* ordered Cd₀.₆₂₅Hg₀.₁₂₅Zn₀.₂₅Se in P3m1, uniaxial [0001] strain of -2%: DFT-PBE lattice constant a 4.330 Å, lattice constant c 27.77 Å, density 5.619 g/cm³, mean distance to the nearest neighbour 2.610 Å, shortest distance from Cd to its first shell of neighbours 2.656 Å, longest distance from Cd to its first shell of neighbours 2.671 Å
* ScGa₂AlO₆ in P4/mmm: DFT-PBEsol lattice constant a 3.815 Å, lattice constant c 7.824 Å, density 4.481 g/cm³, mean distance to the nearest neighbour 1.989 Å, shortest distance from Sc to its first shell of neighbours 1.908 Å, longest distance from Sc to its first shell of neighbours 2.103 Å